Calculated properties

Crystal	Space group	Functional	Formation energy [eV/atom]
NaRhS2	R-3m	r²SCAN	-0.94